Relaxed structures from a DFT study of the reaction SiH4* + Cl* → SiH3* + HCl* on Si-terminated Mo3Si(110) precovered with 8.9 Cl per nm²

They can include metastable forms and reference structures, such as a clean host or a free molecule. Learned potentials proposed many of the starting structures, and made any amorphous part.

A slab (Cl12Mo48Si24), relaxed in rev-vdW-DF2 with the first 32 atoms held:
84
Lattice="11.9807 0 0 -3.9936 11.2955 0 0 0 25" pbc="T T F"
Si 5.99 0 6
Si 9.984 1.412 6
Si 1.997 2.824 6
Si 5.99 4.236 6
Si -1.997 5.648 6
Si 1.997 7.06 6
Si 5.99 8.472 6
Si -1.997 9.884 6
Mo 0.499 0.706 6.865
Mo 3.494 0.706 6.865
Mo -0.499 3.53 6.865
Mo 8.486 3.53 6.865
Mo 4.493 6.354 6.865
Mo 7.488 6.354 6.865
Mo 0.499 9.178 6.865
Mo 3.494 9.178 6.865
Mo 7.987 0.706 7.729
Mo 5.99 2.118 7.729
Mo 3.994 3.53 7.729
Mo 1.997 4.942 7.729
Mo 0 6.354 7.729
Mo -1.997 7.766 7.729
Mo 7.987 9.178 7.729
Mo 5.99 10.589 7.729
Mo 1.498 2.118 8.594
Mo 10.483 2.118 8.594
Mo 6.489 4.942 8.594
Mo 9.485 4.942 8.594
Mo 2.496 7.766 8.594
Mo 5.491 7.766 8.594
Mo -1.498 10.589 8.594
Mo 1.498 10.589 8.594
Si 3.998 1.427 9.407
Si 7.972 2.815 9.433
Si 3.981 5.612 9.394
Si -0.019 8.45 9.429
Si 4.009 9.887 9.405
Si 7.99 11.274 9.403
Si -0.002 4.255 9.459
Si 8.004 7.065 9.464
Mo 9.439 0.633 10.296
Mo 6.528 0.774 10.337
Mo 5.43 3.43 10.331
Mo 2.544 3.568 10.401
Mo 1.433 6.285 10.359
Mo -2.518 9.104 10.411
Mo 6.571 9.25 10.374
Mo -1.448 6.436 10.492
Mo 3.963 7.731 11.017
Mo 2.013 0.693 11.072
Mo -0.026 2.096 11.093
Mo 9.979 3.51 11.072
Mo 7.971 4.923 11.1
Mo 5.978 6.308 11.111
Mo 2 9.194 11.088
Mo 0.061 10.623 11.092
Mo 3.604 5.081 12.039
Mo 4.391 10.457 11.984
Mo 7.562 2.24 12.084
Mo 0.581 4.764 12.149
Mo 7.636 10.76 12.076
Mo 4.357 1.943 12.181
Mo 8.261 7.803 12.24
Mo -0.324 7.985 12.186
Si 5.772 8.36 12.645
Si 9.975 1.344 12.688
Si 5.963 4.162 12.676
Si 9.863 5.56 12.754
Si 2.104 7.245 12.759
Si -1.722 10.096 12.822
Si 2.054 11.271 12.828
Si 1.777 2.431 12.914
Cl 2.278 4.444 14.02
Cl 7.941 9.445 14.137
Cl -0.89 4.571 14.252
Cl 8.485 6.299 14.34
Cl 4.907 9.467 14.325
Cl 8.784 2.005 14.439
Cl 4.395 2.201 14.547
Cl -0.477 7.694 14.49
Cl 0.858 1.855 14.748
Cl 2.664 7.299 14.785
Cl -1.307 10.632 14.785
Cl 2.024 10.769 14.861
